r²SCAN gives Ca2CoCuO4 (Immm) (Immm order with 100% unlike pairs) a V/N of 12.3 Å3/atom.

SevenNet-l3i5 (machine-learned potential) predicts that FeNi2Ga (P4/mmm) (at 7.5 GPa) has a V/N of 11.4 Å3/atom.